Simulation summary

Formula & System & Method & Y Bader charge q (ground state) [e] \\
\hline
wurtzite AlN & Y$_\text{Al}$–H$_\text{i}$, charge -1, atom: Y with 1 H at 1.96 Å and 5 N at 2.18 to 2.92 Å, part of the defect & r2SCAN & 1.94 \\